Simulation summary

* SiCl₃F* → SiCl₂F* + Cl* step on the Si-terminated RhSi(011) slab (MnP prototype, axes b < a < c): harmonic transition-state theory on optB88-vdW//rev-vdW-DF2 (remark: the same calculation in rev-vdW-DF2 missed its lab check on barriers; further bonds break past the saddle) log10 of the rate constant of the forward reaction in s⁻¹ at 200 °C 3.2, log10 of the rate constant of the forward reaction in s⁻¹ at 300 °C 4.8, log10 of the rate constant of the forward reaction in s⁻¹ at 400 °C 5.9, 300 °C reverse rate constant per site at unit coverages, log10(k/s⁻¹) -6.2, log10 of the reaction probability per gas-surface collision at 300 °C -7.0
* zinc-blende GaP in F-43m, In on Ga's site, neutral: DFT-PBEsol onsite force constant Φii of the indium atom along any direction 10.2 eV/Å²
* ligand-exchange pathway from WO₂Cl₂ + AlH₃ to WH(O)₂Cl + AlH₂Cl in the gas phase: transition-state theory with Eckart tunneling on ωB97M-V//ωB97X-D3(BJ) (remark: not checked against measurements; in ωB97M-V at 300 °C it's limited by collisions, so only an upper bound; overstated, as the saddle lies below the reactants) log10 of the per-collision reaction probability at 100 °C in the high-pressure limit 0.0, log10 of the per-collision reaction probability at 200 °C in the high-pressure limit 0.0, log10 of the per-collision reaction probability at 300 °C in the high-pressure limit 0.0, log10 of the per-collision reaction probability at 400 °C in the high-pressure limit 0.0
* pair of neutral N and Sr atoms in vacuum, lowest electronic state identified: scalar-relativistic r²SCAN energy of the highest occupied orbital at an internuclear distance of 0.15 Å -4.40 eV, energy of the highest occupied orbital at an internuclear distance of 0.2 Å -4.42 eV, energy of the highest occupied orbital at an internuclear distance of 0.25 Å -3.25 eV, energy of the highest occupied orbital at an internuclear distance of 0.3 Å -4.38 eV, energy of the highest occupied orbital at an internuclear distance of 0.35 Å -4.51 eV, energy of the highest occupied orbital at an internuclear distance of 0.4 Å -3.93 eV
* elementary step cyclo[C(C(CH)(CH₂))CH(O)CHC(C)CHCH]* -> cyclo[C(C(C)(CH₂))CH(O)CHC(C)CHCH]* + H* on the Ru(0001) surface: harmonic transition-state theory on RPBE//rev-vdW-DF2 log10 of the rate constant of the forward reaction in s⁻¹ at 200 °C 8.1, log10 of the rate constant of the forward reaction in s⁻¹ at 300 °C 8.9, log10 of the rate constant of the forward reaction in s⁻¹ at 400 °C 9.5, 300 °C reverse rate constant per site at unit coverages, log10(k/s⁻¹) 7.0
* H⁻ + SiH₂(OSiH₃)⁺ ion-pair channel of gas-phase (SiH₃)₂O under electron impact: ωB97M-V//ωB97X-D3(BJ) (remark: not checked against measurements) 0 K thermochemical limit for the reaction 10.15 eV
* the gas-phase reaction [ZnHMe]2 → 2 ZnHMe: PBE0-D3(BJ) (remark: not checked against measurements) ΔH_298K of dissociation 40.3 kJ/mol, molar reaction entropy Δ_rS_m at 298 K and 1 bar 126 J/(mol K)
* Al(iPr-amd) adsorbed on Al-terminated θ-CuAl2(001), iPr-amd: N,N'-diisopropylacetamidinate: optB88-vdW//rev-vdW-DF2 (remark: the same calculation in rev-vdW-DF2 missed its lab check) formation energy relative to Al(s), CH₄(g), NH₃(g) and H₂(g) 4.88 eV
* low quartz (silica), nitrogen dopant on an oxygen site next to a nitrogen dopant on an oxygen site (N(O)–N(O)), charge -1, spin 1/2, about C1 symmetry, nucleus: Si with 1 N at 1.63 Å and 3 O at 1.64 to 1.65 Å, 3.56 Å from the atom with the most spin: r²SCAN on HSE06 geometries (remark: HSE06, which gave the structure, may spread the hole too far) net spin within the atom's Voronoi cell 0.008 electrons
* amorphous HfO2 with 6.7 OH per nm², reaction O-H* + SiMe3Cl → O-SiMe3* + HCl (SiMe3Cl = chlorotrimethylsilane), 1.19 nm² cell: optB88-vdW//r²SCAN+rVV10 (remark: r2SCAN+rVV10 missed its lab check on barriers; a lower path may exist; one patch of a glass that a learned potential made) activation energy Ea referenced to the adsorbed state 0.98 eV, ETS − E(separated reactants) 0.04 eV
* clean 2×1-reconstructed Si(001) surface, band of the antisymmetric Si-H stretch of SiH3 bonded to Si (2 modes per cell) at the reacting site after the step SiH4(g) → SiH3* + H* (at the two atoms of one dimer (bare Si and bare Si)), supercell cross-section 2.4 nm²: r²SCAN+rVV10 (remark: the product may have lower forms) minimum harmonic wavenumber among the band's modes 2207 cm⁻¹, ν̃_harm of the band's highest-wavenumber component 2220 cm⁻¹, harmonic vibrational wavenumber for light polarised along the surface normal 2220 cm⁻¹, ν̃_harm for in-plane polarised light 2210 cm⁻¹
* initially bare Pt(111), after adsorbing 7.5 O per nm², reaction O(g) → O(surface), 0.80 nm² cell: r²SCAN+rVV10 (remark: this method missed its lab check; a rebuilt layer, which a real surface needn't reach; r2SCAN+rVV10's magnetism here may be an artefact) average reaction energy from zero to this coverage -3.92 eV
* gaseous Zn(NH2)⁺, cation of: amidozinc: ωB97M-V//ωB97X-D3(BJ) lowest-energy spin multiplicity 1
* the gas-phase dissociation ZrMe(OMe)⁺ → Zr(OMe) + CH3⁺: ωB97M-V//ωB97X-D3(BJ) (remark: not checked against measurements) energy change on dissociation at 0 K 6.65 eV
* amorphous In-Ga-Zn oxide (In:Ga:Zn = 1:1:4), In atom (neighbours O at 2.08, 2.11, 2.12, 2.14 and 2.18 Å; nearest metal Zn at 3.01 Å; 4.72 Å from the defect) at an O vacancy (charge +1; the missing O was bonded to 4 Zn; nearest metals Zn at 1.9 Å, Zn at 1.9 Å, Zn at 2.7 Å, Zn at 2.7 Å and Zn at 3.4 Å): LAK on r²SCAN geometries (remark: a learned potential made the glass; it may ionize in a larger cell; this form is never the stable one in HSE06) s contribution to the local spin moment in the PAW sphere 0.002 electrons, α minus β p-electron population in the atom's PAW sphere -0.001 electrons, d contribution to the atomic spin moment inside the PAW sphere 0.001 electrons
* amorphous InGaZnO4, Ga atom (bonded to 6 O at 1.94 to 2.18 Å), defect-free, quenched sample 7: HSE06 on r²SCAN geometries (remark: such values missed their lab check; a learned potential made the glass) ⁷¹Ga C_Q 13.3 MHz
* the aqueous cleavage of the Si-N bond of Si(NH2)3-NHSi(CH3)3 (a cluster model of SiCN) by HF with H3O⁺, 3 further explicit waters, etchant at 1 mol/L, its parts already together, a second alternative to the lowest path found, associative path: PBE0-D3(BJ)/SMD//B3LYP-D4 (remark: this method missed its lab check; ωB97M-V's Si-N barriers are far below those from measured etch rates) ΔG‡(25 °C, largest rise from reactants or any earlier minimum) 47.9 kJ/mol
* elementary step C₂H₆* → C₂H₅* + H* at the N/Ti-terminated (100) surface of TiN: harmonic transition-state theory on rev-vdW-DF2 (remark: this method missed its lab check on barriers) log10 of the rate constant of the forward reaction in s⁻¹ at 200 °C -2.7, log10 of the rate constant of the forward reaction in s⁻¹ at 300 °C -0.3, log10 of the rate constant of the forward reaction in s⁻¹ at 400 °C 1.4, 300 °C reverse rate constant per site at unit coverages, log10(k/s⁻¹) 8.8, log10 of the reaction probability per gas-surface collision at 300 °C -12.6
* cubic boron arsenide, carbon dopant on an arsenic site (C(As)), lowest-energy configuration for each charge state: DFT-r2SCAN (remark: not checked against measurements) relaxation volume in charge state -1 with the Fermi level at the valence band maximum -17.0 Å^3, charge-state -1 relaxation volume, Fermi level pinned to the conduction band edge -15.9 Å^3, change in formation energy per unit tensile biaxial strain in the (001) plane for charge state -1 with the Fermi level at the valence band maximum 229 meV/%, strain derivative of the defect formation energy under uniaxial tension along [110], charge state -1, Fermi level at the VBM 113 meV/%
* gaseous Ga(iPr)2, name: diisopropylgallium: r²SCAN-D4//ωB97X-D3(BJ) (remark: not checked against measurements) vertical ionization potential 6.60 eV, adiabatic ionization potential 5.72 eV, vertical electron affinity 0.63 eV, adiabatic electron affinity 1.03 eV, anion vertical detachment energy 1.26 eV
* amorphous In-Ga-Zn oxide (In:Ga:Zn = 3:1:2), In atom (neighbours O at 2.13, 2.13, 2.17, 2.21 and 2.23 Å; H at 1.87 Å; nearest metal Ga at 3.12 Å; 1.87 Å from the defect) at interstitial H (charge 0; as H on metal; nearest metals Zn at 1.7 Å, In at 1.9 Å, In at 2.8 Å, Zn at 2.9 Å and Zn at 3.0 Å): DFT-r2SCAN (remark: a learned potential made the glass; the structure isn't a minimum in HSE06; this method's Ga and In couplings were 30 to 70% too small in two measured radicals; the isotropic part lacks core polarization; this form is never the stable one in HSE06) isotropic hyperfine constant A_iso of ¹¹⁵In -36.0 MHz, ¹¹⁵In hyperfine coupling tensor principal component (smallest in magnitude) 4.0 MHz, ¹¹⁵In A-tensor principal value (middle by absolute value) -53.0 MHz, largest-magnitude eigenvalue of the In-115 hyperfine matrix -58.0 MHz
* O-deficient, Zn-doped monoclinic ZrO₂ (P21/c), 6.25% of cation sites holding Zn and 3.12% of O sites empty for charge neutrality, stress-free, Zr₃₀Zn₂O₆₂ SQS supercell, one configuration: r²SCAN+rVV10 lattice parameter β of the monoclinic cell 99.3 deg, average volume per cation 34.98 Å^3
* gas-phase reaction Mo2O2Cl6 → 2 MoOCl3: rev-vdW-DF2//PBE0-D3(BJ) (remark: not checked against measurements; a ground state's spin is unsure) dissociation enthalpy (T = 298 K) 90.1 kJ/mol
* wurtzite AlN in P63mc, interstitial Sb, in the lowest form on its migration path: DFT-r2SCAN (remark: depends on the cell's size; a rival form or path lies close; not checked against measurements) relaxation volume in charge state -1 with the Fermi level at the valence band maximum 29.5 Å^3, charge-state -1 relaxation volume, Fermi level pinned to the conduction band edge 22.8 Å^3